| compound | space group | system | method | remark | net magnetic moment [μB per atom] |
|---|---|---|---|---|---|
| RuNi₆Al | P4/mmm, tetragonal | +1.6% strain along [110], no Poisson relaxation | PBE | - | 0.47 |
| TiVO4 | I-4m2 | +3.6% uniaxial strain along [001] | r2SCAN | - | 0.17 |
| Ag₂MnFeF₇ | Imma, orthorhombic | - | PBE+U | - | 0.00 |
| MgMnSeTe | Pmm2, orthorhombic | - | HSE06 | not the ground state | 1.25 |
| MnNiTe₂ | P3̄m1, trigonal | - | PBEsol | - | 0.82 |
| Co₃Pd | Imm2, orthorhombic | AFM, alternating (100) planes | PBEsol | - | 0.00 |
| CaFeSiO4 | Pnma | - | PBE+U | - | 0.00 |
| CsTiOSe | Pmm2, orthorhombic | - | vdW-DF2 | - | 0.24 |
| MnPb | P2₁3, cubic | - | rev-vdW-DF2 | - | 1.55 |
| LiMn₈O₁₃ | R3̄, rhombohedral | - | PBE+U | - | 1.41 |
| MgNiTi2O6 | R3 | - | PBEsol | - | 0.20 |
| MnS | Fm-3m | - | r2SCAN | not the ground state | 2.42 |
| BaSrTiRuO6 | P4mm | - | PBE | doubtful | 0.03 |
| CoRhIr₂Cu₂ | Pmm2, orthorhombic | - | PBE | - | 0.36 |
| MnCoSeTe | P3m1 | +1.5% uniaxial strain along [0001] | AM05 | - | 0.80 |
| Y3CrO6 | Cmc21 | - | PBE+U | - | 0.30 |
| W₃VS₆Se₂ | P3m1, trigonal | - | LDA | - | 0.00 |
| MnS2 | Pnnm | - | AM05 | - | 0.00 |
| KRbMn₂F₆ | Fm3̄m, cubic | under biaxial strain of +1.5% in the (001) plane | PBE | - | 0.00 |
| Mg₂CdCo₃O₆ | R3, rhombohedral | - | HSE06 | not the ground state | 0.75 |
| NaTi₂V₆O₁₃ | P1, triclinic | - | r2SCAN | - | 0.41 |
| Pb₂FeTaO₆ | P4/mmm, tetragonal | under biaxial strain of +2.4% in the (001) plane | PBEsol | not the ground state | 0.34 |
| VCo2Ni13Ga4 | P4/mmm | - | PBE | - | 0.22 |
| Li₄VCO₆ | C2, monoclinic | - | PBE0 | - | 0.08 |